Relaxed structures from a DFT study of Ta on W's site in free-standing monolayer WSe2 (2H) under 4% biaxial tension

They can include metastable forms and reference structures, such as a clean host or a free molecule. Learned potentials proposed many of the starting structures, and made any amorphous part.

A slab (Se72TaW35, charge +2, net moment 1 μB), relaxed in r2SCAN+rVV10:
108
Lattice="20.5869 0 0 -10.2934 17.8287 0 0 0 19" pbc="T T F"
Se -0.005 2.025 7.88
Se 3.435 1.985 7.881
Se 6.871 1.98 7.877
Se 10.294 1.979 7.877
Se 13.722 1.982 7.882
Se 17.16 1.978 7.893
Se -1.721 4.984 7.872
Se 1.725 4.972 7.879
Se 5.149 4.954 7.878
Se 8.581 4.953 7.876
Se 12.012 4.95 7.879
Se 15.437 4.952 7.881
Se -3.43 7.929 7.878
Se 0 7.932 7.877
Se 3.433 7.934 7.873
Se 6.865 7.923 7.877
Se 10.294 7.92 7.877
Se 13.725 7.924 7.877
Se -5.14 10.888 7.876
Se -1.712 10.898 7.875
Se 1.716 10.896 7.877
Se 5.14 10.889 7.875
Se 8.576 10.892 7.881
Se 12.014 10.889 7.879
Se 6.85 13.849 7.884
Se -6.848 13.852 7.883
Se -3.419 13.86 7.876
Se 0.001 13.862 7.876
Se 3.424 13.863 7.881
Se 10.292 13.859 7.884
Se -8.532 16.811 7.866
Se -5.126 16.831 7.882
Se -1.706 16.835 7.877
Se 1.712 16.834 7.881
Se 5.117 16.825 7.876
Se 8.535 16.819 7.882
W 6.879 0 9.497
W 10.294 -0.001 9.5
W 13.716 0 9.503
W -1.72 3.026 9.501
W 1.726 2.997 9.498
W 5.149 2.968 9.496
W 8.583 2.971 9.497
W 12.006 2.969 9.5
W 15.443 2.968 9.502
W 6.866 5.944 9.496
W 10.294 5.942 9.497
W 13.726 5.946 9.499
W -3.436 5.95 9.499
W 0 5.952 9.498
W 3.439 5.959 9.496
W -5.146 8.913 9.498
W -1.713 8.922 9.498
W 1.718 8.919 9.497
W 5.145 8.914 9.497
W 8.58 8.91 9.498
W 12.01 8.911 9.498
W -6.852 11.871 9.498
W -3.424 11.883 9.498
W 0 11.885 9.498
W 3.43 11.881 9.499
W 6.851 11.871 9.5
W 10.297 11.883 9.5
W -8.566 14.839 9.5
W -5.131 14.847 9.498
W 8.564 14.835 9.502
W -1.709 14.852 9.499
W 1.709 14.852 9.501
W 5.137 14.85 9.503
Ta -10.272 17.815 9.502
W -6.839 17.825 9.498
W 6.813 17.805 9.503
Se -0.003 2.027 11.121
Se 3.437 1.986 11.114
Se 6.87 1.981 11.116
Se 10.292 1.98 11.121
Se 13.721 1.984 11.121
Se 17.161 1.979 11.111
Se -1.72 4.986 11.127
Se 1.726 4.973 11.115
Se 5.149 4.954 11.113
Se 8.579 4.954 11.117
Se 12.011 4.952 11.118
Se 15.437 4.954 11.12
Se -3.43 7.93 11.119
Se 0.001 7.932 11.118
Se 3.434 7.933 11.12
Se 6.865 7.922 11.117
Se 10.293 7.92 11.119
Se 13.725 7.925 11.12
Se -5.139 10.888 11.12
Se -1.712 10.897 11.121
Se 1.716 10.894 11.12
Se 5.139 10.886 11.123
Se 8.577 10.89 11.117
Se 12.015 10.888 11.118
Se 6.85 13.847 11.12
Se -6.847 13.852 11.114
Se -3.419 13.86 11.121
Se -0.001 13.861 11.122
Se 3.423 13.861 11.121
Se 10.294 13.857 11.117
Se -8.529 16.811 11.134
Se -5.126 16.832 11.113
Se -1.708 16.835 11.12
Se 1.71 16.834 11.121
Se 5.116 16.825 11.13
Se 8.536 16.818 11.123

A slab (Se72TaW35, charge +1), relaxed in r2SCAN+rVV10:
108
Lattice="20.5869 0 0 -10.2934 17.8287 0 0 0 19" pbc="T T F"
Se 0 2.025 7.88
Se 3.434 1.981 7.888
Se 6.867 1.98 7.881
Se 10.294 1.98 7.877
Se 13.721 1.981 7.88
Se 17.155 1.98 7.889
Se -1.721 4.975 7.883
Se 1.721 4.973 7.885
Se 5.148 4.954 7.881
Se 8.579 4.952 7.878
Se 12.008 4.952 7.878
Se 15.438 4.954 7.88
Se -3.432 7.931 7.877
Se 0 7.933 7.878
Se 3.431 7.93 7.877
Se 6.862 7.922 7.879
Se 10.293 7.922 7.877
Se 13.724 7.923 7.878
Se -5.139 10.888 7.875
Se -1.712 10.895 7.875
Se 1.714 10.894 7.876
Se 5.139 10.888 7.877
Se 8.575 10.89 7.882
Se 12.011 10.89 7.881
Se -6.845 13.849 7.882
Se 6.846 13.848 7.884
Se -3.42 13.859 7.876
Se 0.001 13.862 7.875
Se 3.422 13.859 7.877
Se 10.293 13.862 7.887
Se -8.537 16.814 7.88
Se -5.123 16.83 7.881
Se -1.706 16.833 7.874
Se 1.708 16.833 7.876
Se 5.123 16.83 7.882
Se 8.537 16.814 7.88
W -1.723 3 9.501
W 1.723 2.996 9.502
W 5.148 2.97 9.499
W 8.582 2.972 9.497
W 12.006 2.97 9.497
W 15.441 2.97 9.499
W 6.864 5.942 9.498
W 10.294 5.942 9.497
W 13.723 5.944 9.497
W -3.438 5.956 9.499
W 0 5.958 9.5
W 3.437 5.956 9.5
W -5.144 8.915 9.497
W -1.715 8.92 9.497
W 1.715 8.919 9.498
W 5.144 8.914 9.498
W 8.577 8.91 9.498
W 12.009 8.91 9.497
W -6.851 11.872 9.497
W -3.425 11.88 9.496
W 0.001 11.884 9.496
W 3.426 11.881 9.498
W 6.851 11.871 9.499
W 10.294 11.884 9.499
W -8.557 14.834 9.5
W -5.13 14.847 9.497
W 5.132 14.847 9.499
W 8.558 14.836 9.501
W -1.708 14.852 9.496
W 1.71 14.852 9.497
Ta -10.292 17.825 9.505
W -6.833 17.82 9.5
W -3.413 17.824 9.497
W 0 17.825 9.496
W 3.415 17.826 9.498
W 6.832 17.818 9.501
Se -0.001 2.027 11.124
Se 3.437 1.981 11.113
Se 6.869 1.979 11.114
Se 10.294 1.979 11.116
Se 13.719 1.981 11.115
Se 17.152 1.981 11.113
Se -1.723 4.977 11.117
Se 1.722 4.974 11.117
Se 5.15 4.954 11.116
Se 8.58 4.952 11.117
Se 12.008 4.952 11.116
Se 15.437 4.955 11.116
Se -3.432 7.933 11.118
Se 0 7.935 11.119
Se 3.431 7.932 11.12
Se 6.862 7.922 11.117
Se 10.293 7.921 11.117
Se 13.725 7.923 11.116
Se -5.138 10.889 11.118
Se -1.712 10.896 11.118
Se 1.713 10.895 11.118
Se 5.138 10.888 11.12
Se 8.575 10.889 11.116
Se 12.012 10.889 11.115
Se -6.843 13.848 11.114
Se 6.844 13.848 11.116
Se -3.419 13.859 11.116
Se 0 13.862 11.118
Se 3.42 13.859 11.118
Se 10.294 13.86 11.114
Se -8.533 16.811 11.123
Se -5.12 16.829 11.115
Se -1.706 16.832 11.118
Se 1.707 16.833 11.118
Se 5.12 16.83 11.117
Se 8.535 16.813 11.126

A slab (Se72TaW35, charge +1, net moment 2 μB), relaxed in r2SCAN+rVV10:
108
Lattice="20.5869 0 0 -10.2934 17.8287 0 0 0 19" pbc="T T F"
Se 0 2.036 7.864
Se 3.439 1.983 7.883
Se 6.866 1.981 7.883
Se 10.294 1.983 7.88
Se 13.721 1.981 7.883
Se 17.148 1.984 7.882
Se -1.72 4.971 7.884
Se 1.721 4.972 7.883
Se 5.15 4.959 7.88
Se 8.58 4.953 7.88
Se 12.007 4.953 7.88
Se 15.437 4.96 7.88
Se -3.433 7.932 7.879
Se 0 7.937 7.878
Se 3.433 7.932 7.879
Se 6.861 7.923 7.879
Se 10.294 7.925 7.881
Se 13.726 7.923 7.879
Se -5.14 10.893 7.881
Se -1.711 10.897 7.878
Se 1.711 10.897 7.878
Se 5.141 10.893 7.88
Se 8.578 10.891 7.881
Se 12.009 10.891 7.881
Se -6.835 13.846 7.872
Se 6.836 13.847 7.872
Se -3.423 13.863 7.881
Se 0 13.867 7.88
Se 3.424 13.863 7.881
Se 10.294 13.87 7.891
Se -8.54 16.812 7.878
Se -5.124 16.836 7.881
Se -1.706 16.835 7.877
Se 1.706 16.836 7.877
Se 5.125 16.837 7.881
Se 8.54 16.812 7.877
Ta -0.001 0.027 9.499
W 3.46 -0.001 9.501
W 10.293 -0.002 9.502
W 17.128 0 9.501
W -1.724 2.99 9.501
W 1.724 2.992 9.501
W 5.147 2.975 9.501
W 8.581 2.973 9.502
W 12.006 2.974 9.502
W 15.439 2.975 9.501
W 6.865 5.945 9.502
W 10.293 5.943 9.502
W 13.723 5.945 9.502
W -3.438 5.957 9.501
W 0 5.96 9.501
W 3.439 5.957 9.501
W -5.147 8.915 9.502
W -1.714 8.921 9.502
W 1.715 8.921 9.502
W 5.147 8.915 9.502
W 8.575 8.912 9.502
W 12.013 8.913 9.502
W -6.857 11.879 9.502
W -3.423 11.883 9.502
W 0 11.886 9.502
W 3.424 11.883 9.502
W 6.858 11.879 9.501
W 10.294 11.887 9.501
W -8.531 14.824 9.501
W 8.532 14.825 9.501
W -5.138 14.852 9.502
W -1.71 14.858 9.502
W 1.711 14.858 9.502
W 5.138 14.852 9.501
W -3.414 17.825 9.502
W 3.415 17.825 9.501
Se 0 2.034 11.136
Se 3.438 1.983 11.119
Se 6.865 1.981 11.12
Se 10.294 1.983 11.123
Se 13.722 1.981 11.12
Se 17.148 1.984 11.119
Se -1.72 4.971 11.118
Se 1.721 4.971 11.119
Se 5.15 4.959 11.122
Se 8.58 4.953 11.123
Se 12.007 4.953 11.123
Se 15.438 4.959 11.122
Se -3.433 7.932 11.124
Se 0.001 7.936 11.125
Se 3.433 7.932 11.124
Se 6.861 7.923 11.124
Se 10.294 7.926 11.122
Se 13.726 7.923 11.125
Se -5.141 10.893 11.123
Se -1.711 10.896 11.126
Se 1.712 10.897 11.126
Se 5.142 10.893 11.123
Se 8.578 10.891 11.122
Se 12.009 10.891 11.122
Se -6.836 13.847 11.131
Se 6.836 13.847 11.13
Se -3.424 13.863 11.123
Se 0.001 13.867 11.124
Se 3.424 13.863 11.122
Se 10.294 13.871 11.11
Se -8.541 16.813 11.122
Se -5.125 16.836 11.122
Se -1.706 16.835 11.127
Se 1.707 16.836 11.126
Se 5.126 16.837 11.121
Se 8.541 16.813 11.123

A slab (Se72TaW35, net moment 1 μB), relaxed in r2SCAN+rVV10:
108
Lattice="20.5869 0 0 -10.2934 17.8287 0 0 0 19" pbc="T T F"
Se 0 2.026 7.876
Se 3.435 1.981 7.886
Se 6.866 1.979 7.881
Se 10.293 1.98 7.877
Se 13.722 1.98 7.879
Se 17.154 1.981 7.885
Se -1.721 4.974 7.88
Se 1.721 4.972 7.882
Se 5.148 4.954 7.881
Se 8.578 4.952 7.878
Se 12.008 4.952 7.878
Se 15.439 4.955 7.879
Se -3.432 7.931 7.876
Se 0 7.932 7.877
Se 3.432 7.93 7.877
Se 6.862 7.922 7.879
Se 10.293 7.922 7.878
Se 13.724 7.923 7.878
Se -5.14 10.89 7.875
Se -1.713 10.895 7.876
Se 1.714 10.894 7.876
Se 5.14 10.889 7.876
Se 8.576 10.891 7.88
Se 12.011 10.892 7.88
Se 6.847 13.85 7.88
Se -6.846 13.851 7.88
Se -3.422 13.86 7.877
Se 0.001 13.862 7.875
Se 3.423 13.86 7.876
Se 10.294 13.862 7.884
Se -8.537 16.813 7.876
Se -5.124 16.831 7.88
Se -1.708 16.833 7.875
Se 1.709 16.834 7.875
Se 5.125 16.831 7.878
Se 8.537 16.814 7.874
W -1.724 3 9.5
W 1.725 2.996 9.501
W 5.148 2.971 9.5
W 8.581 2.971 9.499
W 12.007 2.971 9.497
W 15.44 2.971 9.498
W 6.863 5.942 9.499
W 10.293 5.942 9.498
W 13.723 5.944 9.498
W -3.436 5.956 9.499
W 0 5.957 9.5
W 3.435 5.955 9.5
W -5.145 8.915 9.498
W -1.715 8.919 9.498
W 1.715 8.918 9.499
W 5.144 8.914 9.499
W 8.578 8.911 9.499
W 12.009 8.911 9.498
W -6.851 11.874 9.498
W -3.426 11.881 9.497
W 0.001 11.885 9.497
W 3.427 11.881 9.498
W 6.851 11.873 9.498
W 10.293 11.884 9.499
W -8.559 14.834 9.5
W -5.132 14.849 9.499
W 5.134 14.849 9.498
W 8.56 14.835 9.499
W -1.709 14.853 9.497
W 1.711 14.853 9.497
W -6.833 17.822 9.5
W -3.416 17.823 9.499
W 0 17.826 9.497
W 3.417 17.825 9.497
W 6.833 17.82 9.499
Ta 10.293 17.825 9.501
Se -0.001 2.026 11.125
Se 3.435 1.981 11.115
Se 6.868 1.979 11.117
Se 10.294 1.979 11.118
Se 13.721 1.98 11.116
Se 17.153 1.981 11.113
Se -1.722 4.975 11.118
Se 1.721 4.973 11.119
Se 5.148 4.954 11.119
Se 8.579 4.952 11.119
Se 12.008 4.952 11.118
Se 15.438 4.955 11.117
Se -3.432 7.932 11.12
Se 0 7.934 11.12
Se 3.431 7.931 11.121
Se 6.862 7.923 11.119
Se 10.293 7.922 11.119
Se 13.725 7.923 11.118
Se -5.139 10.89 11.12
Se -1.713 10.896 11.119
Se 1.714 10.896 11.12
Se 5.14 10.889 11.121
Se 8.575 10.891 11.117
Se 12.011 10.891 11.117
Se -6.845 13.85 11.118
Se 6.846 13.85 11.117
Se -3.421 13.86 11.119
Se 0.001 13.863 11.119
Se 3.422 13.86 11.118
Se 10.294 13.862 11.115
Se -8.535 16.812 11.125
Se -5.123 16.83 11.119
Se -1.707 16.833 11.12
Se 1.709 16.833 11.119
Se 5.123 16.83 11.117
Se 8.535 16.812 11.126

A slab (Se72TaW35, charge +1), relaxed in HSE06:
108
Lattice="20.5122 0 0 -10.2561 17.7641 0 0 0 19" pbc="T T F"
Se 0 2.031 7.887
Se 3.424 1.977 7.893
Se 6.844 1.974 7.886
Se 10.256 1.974 7.883
Se 13.669 1.974 7.886
Se 17.091 1.975 7.894
Se 5.132 4.939 7.886
Se 8.549 4.935 7.883
Se 11.965 4.935 7.883
Se 15.381 4.938 7.886
Se -1.716 4.967 7.887
Se 1.718 4.964 7.888
Se -3.42 7.906 7.881
Se 0 7.91 7.882
Se 3.42 7.906 7.881
Se 6.838 7.894 7.883
Se 10.256 7.893 7.883
Se 13.675 7.895 7.883
Se -5.119 10.849 7.881
Se 5.119 10.849 7.881
Se 11.968 10.85 7.886
Se -1.706 10.858 7.881
Se 1.706 10.857 7.881
Se 8.544 10.85 7.886
Se -6.816 13.795 7.888
Se -3.406 13.809 7.883
Se 0 13.813 7.881
Se 3.405 13.808 7.882
Se 6.815 13.794 7.888
Se 10.256 13.81 7.892
Se -8.497 16.748 7.885
Se 8.497 16.748 7.887
Se -5.099 16.769 7.888
Se -1.699 16.773 7.881
Se 1.699 16.772 7.882
Se 5.096 16.766 7.887
W 13.655 -0.001 9.501
W -1.718 3.001 9.501
W 1.718 2.995 9.501
W 5.13 2.961 9.501
W 8.55 2.963 9.5
W 11.962 2.96 9.5
W 15.386 2.96 9.501
W -3.427 5.938 9.5
W 0.002 5.942 9.501
W 3.427 5.941 9.501
W 6.84 5.922 9.5
W 10.257 5.921 9.5
W 13.673 5.924 9.5
W -5.126 8.883 9.5
W -1.709 8.891 9.5
W 1.709 8.889 9.5
W 5.127 8.883 9.5
W 8.547 8.879 9.5
W 11.965 8.877 9.5
W -6.825 11.827 9.5
W -3.413 11.838 9.5
W 0 11.842 9.5
W 3.412 11.839 9.5
W 6.825 11.825 9.5
W 10.257 11.841 9.5
W -8.523 14.775 9.501
W -5.11 14.793 9.5
W -1.702 14.8 9.5
W 1.702 14.798 9.5
W 5.11 14.791 9.501
W 8.521 14.778 9.501
W 6.798 17.75 9.501
Ta -10.251 17.761 9.501
W -6.802 17.757 9.501
W -3.4 17.761 9.5
W 0 17.762 9.5
Se 0 2.031 11.116
Se 3.425 1.977 11.109
Se 6.844 1.974 11.114
Se 10.256 1.974 11.117
Se 13.669 1.974 11.115
Se 17.09 1.975 11.107
Se 5.132 4.94 11.115
Se 8.549 4.935 11.117
Se 11.964 4.935 11.116
Se 15.381 4.939 11.115
Se -1.716 4.967 11.114
Se 1.718 4.965 11.114
Se -3.42 7.906 11.119
Se 0 7.911 11.118
Se 3.421 7.907 11.119
Se 6.838 7.895 11.117
Se 10.256 7.893 11.117
Se 13.675 7.895 11.117
Se -5.119 10.849 11.119
Se 5.119 10.848 11.119
Se 8.544 10.85 11.115
Se 11.969 10.849 11.114
Se -1.706 10.858 11.119
Se 1.706 10.857 11.119
Se -6.815 13.795 11.113
Se -3.406 13.808 11.118
Se 0 13.812 11.119
Se 3.405 13.808 11.118
Se 6.815 13.793 11.114
Se 10.256 13.809 11.11
Se -8.496 16.748 11.117
Se 8.497 16.748 11.115
Se -5.098 16.769 11.113
Se -1.699 16.773 11.119
Se 1.699 16.772 11.119
Se 5.096 16.766 11.114

A slab (Se72TaW35, charge +1, net moment 2 μB), relaxed in HSE06:
108
Lattice="20.5122 0 0 -10.2561 17.7641 0 0 0 19" pbc="T T F"
Se -0.006 2.039 7.873
Se 3.43 1.98 7.881
Se 6.844 1.973 7.883
Se 10.252 1.976 7.88
Se 13.669 1.977 7.884
Se 17.09 1.973 7.895
Se 5.13 4.94 7.883
Se 8.549 4.936 7.88
Se 11.963 4.934 7.882
Se 15.377 4.941 7.881
Se -1.714 4.974 7.875
Se 1.72 4.952 7.885
Se -3.42 7.903 7.882
Se 0 7.907 7.881
Se 3.422 7.904 7.877
Se 6.837 7.891 7.88
Se 10.254 7.894 7.882
Se 13.675 7.896 7.879
Se 5.12 10.849 7.881
Se 8.547 10.85 7.883
Se 11.968 10.847 7.881
Se -5.122 10.85 7.882
Se -1.705 10.859 7.878
Se 1.707 10.855 7.879
Se -6.804 13.792 7.874
Se -3.407 13.811 7.881
Se -0.002 13.815 7.879
Se 3.41 13.812 7.884
Se 6.807 13.789 7.872
Se 10.255 13.815 7.896
Se -8.493 16.739 7.875
Se -5.107 16.777 7.885
Se -1.7 16.776 7.877
Se 1.699 16.774 7.88
Se 5.09 16.766 7.872
Se 8.506 16.753 7.892
Ta 0.035 0.021 9.5
W 3.441 0.007 9.5
W 10.255 0.002 9.5
W 13.66 -0.001 9.5
W -1.718 3.024 9.5
W 1.725 2.975 9.5
W 5.133 2.964 9.5
W 8.548 2.965 9.5
W 11.959 2.959 9.5
W 15.384 2.966 9.5
W 0.001 5.937 9.5
W 3.425 5.94 9.5
W 6.841 5.921 9.5
W 10.256 5.922 9.5
W 13.672 5.927 9.5
W 17.084 5.93 9.5
W -5.129 8.881 9.5
W -1.709 8.892 9.5
W 1.712 8.886 9.5
W 5.129 8.88 9.5
W 8.541 8.878 9.5
W 11.969 8.877 9.5
W -3.41 11.838 9.5
W 0.001 11.843 9.5
W 3.411 11.837 9.5
W 6.829 11.831 9.5
W 10.26 11.841 9.5
W 13.678 11.831 9.5
W -8.492 14.762 9.5
W -5.114 14.797 9.5
W -1.705 14.805 9.5
W 1.701 14.8 9.5
W 5.121 14.8 9.5
W 8.493 14.76 9.5
W 6.775 17.741 9.5
W -3.4 17.76 9.5
Se -0.006 2.039 11.127
Se 3.43 1.98 11.119
Se 6.844 1.973 11.117
Se 10.252 1.976 11.12
Se 13.669 1.977 11.116
Se 17.09 1.973 11.105
Se 5.13 4.94 11.117
Se 8.549 4.936 11.12
Se 11.963 4.934 11.117
Se 15.377 4.941 11.119
Se -1.714 4.975 11.125
Se 1.72 4.953 11.115
Se -3.42 7.903 11.118
Se 0 7.908 11.119
Se 3.422 7.904 11.122
Se 6.837 7.891 11.12
Se 10.254 7.894 11.117
Se 13.675 7.896 11.121
Se 5.12 10.848 11.119
Se 8.547 10.85 11.116
Se 11.968 10.847 11.119
Se -5.122 10.85 11.118
Se -1.705 10.859 11.122
Se 1.707 10.855 11.121
Se -6.804 13.792 11.126
Se -3.408 13.811 11.118
Se -0.002 13.815 11.12
Se 3.409 13.812 11.116
Se 6.807 13.789 11.128
Se 10.255 13.815 11.104
Se -8.492 16.739 11.125
Se -5.107 16.777 11.115
Se -1.7 16.776 11.122
Se 1.699 16.774 11.119
Se 5.09 16.766 11.128
Se 8.506 16.753 11.108

A slab (Se72TaW35, charge +1), relaxed in HSE06:
108
Lattice="20.5122 0 0 -10.2561 17.7641 0 0 0 19" pbc="T T F"
Se -0.002 2.037 7.878
Se 3.431 1.98 7.884
Se 6.845 1.974 7.885
Se 10.254 1.975 7.882
Se 13.669 1.976 7.885
Se 17.091 1.976 7.897
Se 5.132 4.94 7.885
Se 8.549 4.936 7.881
Se 11.964 4.935 7.884
Se 15.379 4.94 7.884
Se -1.715 4.975 7.88
Se 1.72 4.957 7.886
Se -3.42 7.905 7.882
Se 0.002 7.909 7.882
Se 3.421 7.904 7.879
Se 6.837 7.892 7.882
Se 10.255 7.893 7.883
Se 13.675 7.895 7.881
Se -5.12 10.849 7.882
Se 5.119 10.847 7.882
Se 8.545 10.849 7.885
Se 11.968 10.848 7.884
Se -1.705 10.858 7.88
Se 1.706 10.856 7.88
Se -6.805 13.791 7.881
Se -3.406 13.811 7.882
Se -0.001 13.814 7.88
Se 3.406 13.809 7.884
Se 6.808 13.79 7.879
Se 10.258 13.812 7.896
Se -8.491 16.742 7.879
Se -5.102 16.775 7.887
Se -1.7 16.774 7.879
Se 1.698 16.774 7.882
Se 5.09 16.765 7.878
Se 8.505 16.753 7.895
Ta 0.032 0.017 9.5
W 3.446 0.003 9.5
W 10.255 0.001 9.5
W 13.657 0 9.501
W -1.718 3.021 9.5
W 1.725 2.981 9.5
W 5.134 2.963 9.5
W 8.549 2.965 9.5
W 11.961 2.959 9.5
W 15.385 2.963 9.501
W -3.428 5.935 9.5
W 0.003 5.939 9.5
W 3.425 5.94 9.5
W 6.842 5.921 9.5
W 10.256 5.921 9.5
W 13.672 5.926 9.5
W -5.128 8.882 9.5
W -1.709 8.892 9.5
W 1.712 8.887 9.5
W 5.127 8.88 9.5
W 8.543 8.879 9.5
W 11.968 8.877 9.5
W -6.83 11.828 9.501
W -3.41 11.838 9.501
W 0.001 11.843 9.5
W 3.411 11.837 9.5
W 6.828 11.827 9.5
W 10.259 11.842 9.5
W -8.499 14.765 9.5
W -5.11 14.797 9.501
W -1.703 14.803 9.501
W 1.701 14.799 9.5
W 5.115 14.796 9.501
W 8.501 14.766 9.5
W 6.781 17.742 9.5
W -3.398 17.761 9.501
Se -0.002 2.037 11.122
Se 3.43 1.98 11.116
Se 6.845 1.974 11.116
Se 10.254 1.975 11.119
Se 13.668 1.976 11.116
Se 17.091 1.976 11.104
Se 5.132 4.94 11.116
Se 8.549 4.936 11.12
Se 11.964 4.935 11.117
Se 15.379 4.941 11.117
Se -1.715 4.975 11.121
Se 1.72 4.956 11.114
Se -3.42 7.905 11.119
Se 0.002 7.909 11.118
Se 3.421 7.904 11.122
Se 6.837 7.892 11.119
Se 10.255 7.893 11.117
Se 13.675 7.895 11.12
Se -5.12 10.849 11.119
Se 5.119 10.847 11.119
Se 8.545 10.849 11.116
Se 11.968 10.848 11.117
Se -1.705 10.858 11.121
Se 1.707 10.856 11.12
Se -6.805 13.791 11.121
Se -3.405 13.811 11.119
Se -0.001 13.814 11.121
Se 3.406 13.809 11.117
Se 6.809 13.79 11.122
Se 10.257 13.812 11.104
Se -8.492 16.743 11.121
Se -5.102 16.775 11.115
Se -1.7 16.774 11.122
Se 1.698 16.774 11.119
Se 5.09 16.765 11.122
Se 8.506 16.753 11.106

A slab (Se72TaW35, net moment 1 μB), relaxed in HSE06:
108
Lattice="20.5122 0 0 -10.2561 17.7641 0 0 0 19" pbc="T T F"
Se 0 2.031 7.882
Se 3.423 1.975 7.888
Se 6.842 1.973 7.884
Se 10.256 1.974 7.882
Se 13.67 1.974 7.883
Se 17.092 1.975 7.891
Se 5.13 4.938 7.884
Se 8.547 4.935 7.882
Se 11.964 4.935 7.882
Se 15.382 4.938 7.883
Se -1.716 4.966 7.883
Se 1.716 4.96 7.884
Se -3.42 7.905 7.88
Se 0 7.908 7.881
Se 3.42 7.904 7.88
Se 6.838 7.894 7.882
Se 10.256 7.894 7.882
Se 13.674 7.895 7.882
Se 5.12 10.849 7.879
Se -5.121 10.85 7.879
Se -1.707 10.857 7.88
Se 1.707 10.857 7.88
Se 8.544 10.852 7.884
Se 11.967 10.852 7.884
Se -6.817 13.797 7.883
Se -3.408 13.81 7.881
Se 0 13.813 7.88
Se 3.408 13.809 7.88
Se 6.818 13.796 7.883
Se 10.257 13.811 7.888
Se -8.495 16.747 7.879
Se 8.497 16.749 7.882
Se -5.101 16.769 7.883
Se -1.701 16.773 7.879
Se 1.7 16.773 7.88
Se 5.098 16.767 7.882
W 10.255 -0.002 9.499
W -1.719 3.002 9.5
W 1.72 2.992 9.5
W 5.13 2.961 9.5
W 8.549 2.962 9.499
W 11.963 2.961 9.499
W 15.383 2.961 9.499
W -3.426 5.938 9.499
W 0.001 5.94 9.5
W 3.424 5.937 9.5
W 6.839 5.922 9.499
W 10.256 5.921 9.499
W 13.673 5.923 9.499
W -5.127 8.883 9.499
W -1.709 8.889 9.499
W 1.71 8.888 9.499
W 5.126 8.882 9.499
W 8.547 8.879 9.499
W 11.965 8.879 9.499
W -6.826 11.83 9.499
W -3.414 11.838 9.499
W 0 11.842 9.499
W 3.413 11.838 9.499
W 6.826 11.829 9.499
W 10.256 11.84 9.499
W -8.524 14.774 9.5
W -5.112 14.794 9.499
W -1.703 14.8 9.499
W 1.703 14.799 9.499
W 5.112 14.793 9.499
W 8.524 14.778 9.5
Ta -10.247 17.759 9.5
W -6.802 17.759 9.5
W -3.402 17.76 9.499
W 3.401 17.761 9.499
W 6.797 17.751 9.499
Se -0.001 2.031 11.118
Se 3.424 1.975 11.112
Se 6.842 1.973 11.115
Se 10.256 1.974 11.116
Se 13.67 1.974 11.114
Se 17.091 1.975 11.108
Se 5.13 4.938 11.115
Se 8.548 4.935 11.117
Se 11.964 4.935 11.116
Se 15.381 4.938 11.115
Se -1.716 4.966 11.116
Se 1.716 4.961 11.116
Se -3.42 7.905 11.118
Se 0 7.908 11.118
Se 3.42 7.904 11.119
Se 6.838 7.894 11.116
Se 10.256 7.894 11.117
Se 13.674 7.895 11.116
Se 5.12 10.849 11.119
Se -5.121 10.85 11.119
Se -1.707 10.857 11.118
Se 1.707 10.857 11.118
Se 8.544 10.852 11.115
Se 11.968 10.852 11.115
Se -6.817 13.796 11.116
Se -3.408 13.81 11.117
Se 0 13.813 11.118
Se 3.407 13.809 11.117
Se 6.817 13.796 11.115
Se 10.257 13.811 11.111
Se -8.495 16.747 11.121
Se 8.497 16.748 11.117
Se -5.101 16.769 11.116
Se -1.701 16.773 11.119
Se 1.7 16.773 11.118
Se 5.097 16.766 11.116
